## cubic AgNbO3 (space group Pm-3m)
r²SCAN results
remark: has imaginary modes; without LO-TO splitting
highest phonon wavenumber at q = 0 (without LO–TO splitting): 500 cm^-1

## LiCaGaF6 (space group P-31c), at 300 K
r²SCAN results
κL along a: 4.0 W/(m·K)
κph ∥ b: 4.0 W/(m·K)
κL along c: 3.9 W/(m·K)

## triclinic CaCo3V4O12 (space group P1)
r²SCAN+U and HSE06 results
strongest infrared line wavenumber: 262 cm^-1
band strength A of the most intense IR absorption: 3490 km/mol
total IR intensity: 33664 km/mol
largest ωLO among the polar modes: 829 cm^-1

## trigonal CaRe3(OH)3S4·3H2O (space group P-3)
r²SCAN+rVV10 results
298 K rms displacement ⟨u_c²⟩^(1/2) of hydrogen atoms: 0.193 Å
square root of the mean-square displacement (MSD) of H along an axis normal to c at 298 K: 0.195 Å
298 K rms displacement ⟨u_c²⟩^(1/2) of sulfur atoms: 0.102 Å
square root of the mean-square displacement (MSD) of S along an axis normal to c at 298 K: 0.101 Å

## monoclinic Cu3GeO2(PO4)2 (space group P2_1/m)
r²SCAN results
frequency of the highest phonon mode: 1149 cm^-1
highest zone-center longitudinal optical phonon frequency: 1149 cm^-1
DOS-weighted average phonon frequency ωav: 453 cm^-1
Debye temperature from the first moment of the phonon density of states: 870 K
largest phonon band gap: 113 cm^-1
vibrational energy at 0 K: 84.3 meV/atom

## orthorhombic Cd2ZnSe3 (space group Imm2)
r²SCAN + spin-orbit coupling results
intrinsic thermopower at 600 K with a scattering rate proportional to the density of states: -949 uV/K
intrinsic thermopower at 900 K with a scattering rate proportional to the density of states: -628 uV/K

## rhombohedral ordered Sr0.5Ca0.5F2 (space group R-3m), electrons
HSE06 + spin-orbit coupling results
peak relaxation-time-normalized power factor at room temperature: 3.1 ×10¹⁰ W/(m K² s)
peak relaxation-time-normalized power factor at 600 K: 8.5 ×10¹⁰ W/(m K² s)
peak relaxation-time-normalized power factor at 900 K: 15 ×10¹⁰ W/(m K² s)

## alpha-MgSO4, T = 600 K
r²SCAN results
ω at 50% κph accumulation (100 nm grains): 128 cm^-1
ω at 90% κph accumulation (100 nm grains): 321 cm^-1

## monoclinic AgAuCl4 (space group C2/c), holes
r²SCAN + spin-orbit coupling results
remark: The undoped crystal's own electrons and holes change the coefficient by 10 μV/K or more up to 10¹⁸ per cm³ at 600 K and up to 10¹⁹ at 900 K, and the second set's often at heavier doping and lower temperature too. Those values, of which some even have their sign reversed, hang on the gap, and on giving electrons and holes the same relaxation time. r2SCAN usually makes a gap too narrow. HSE06 gives these bands a gap of 1.83 eV
300 K Seebeck coefficient when doped to 1e+18 carriers per cubic centimeter: 602 uV/K
300 K Seebeck coefficient when doped to 1e+19 carriers per cubic centimeter: 406 uV/K
300 K Seebeck coefficient when doped to 1e+20 carriers per cubic centimeter: 229 uV/K
300 K Seebeck coefficient when doped to 1e+21 carriers per cubic centimeter: 110 uV/K

## hexagonal ordered W0.5Mo0.5TeS (space group P-6m2), T = 600 K
r²SCAN+rVV10 results
median group velocity vg of the heat carriers in the direction of maximum thermal conductivity: 2.1 km/s
median phonon lifetime (heat-carrying modes, κ_max direction): 24 ps

## monoclinic NiWO4 (space group C2/m), T = 300 K
r²SCAN+U results
phonon thermal conductivity: 5.8 W/(m·K)
isotopically pure lattice thermal conductivity: 5.8 W/(m·K)
phonon thermal conductivity κph in grains of size 100 nm: 3.4 W/(m·K)
phononic thermal diffusivity: 2.3 mm²/s
ρc_v: 2.48 MJ/(m³ K)
Cv-weighted anharmonic phonon linewidth as % of frequency: 1.8

## CuAlTe2 (space group I-42d)
r²SCAN+rVV10 results
frequency-pressure slope of the highest phonon mode: 6.5 cm-1/GPa
Grüneisen parameter of the highest-frequency mode: 1.18
lowest mode Grüneisen parameter γi, excluding modes below 50 cm-1: -1.2
modulus of volume elasticity: 59 GPa